DFT results

| crystal | system | method | remark | I_IR per cell (E ⊥ surface) [km/mol] |
|---|---|---|---|---|
| α-quartz SiO2(0001) with 9.7 geminal silanols per nm² | band of the bend of OH bonded to Si (the higher in wavenumber of 2 such; one mode per cell) at the reacting site after the step O-H* + SiMe3(NMe2) → O-SiMe3* + HNMe2, 1.4 nm² cell | rev-vdW-DF2 | not checked against measurements; the product may have lower forms | 3.8 |